First-principles data

According to MACE-MPA-0 (machine-learned potential), Ge substituting for As in BaTiAs₂O₈ (C2/m) (substitution level 1/8) has a substitution energy of -0.30 eV.
At the DFT-PBEsol level, Ag substituting for Ni in CoNi₂CuAl₄ (R3̄m) (substitution level 1/8) shows a substitution energy of 1.72 eV.
At the DFT-PBEsol level, Al substituting for Zn (12-fold site) in Hf₃Zn₃N (Fd3̄m) (substitution level 1/12) shows a substitution energy of -0.31 eV.
At the rev-vdW-DF2 level, Au substituting for Mo in TaMoN (P4/nmm) (substitution level 1/8) (remark: doubtful: it includes the strain energy of another functional's geometry) shows a substitution energy of 2.20 eV.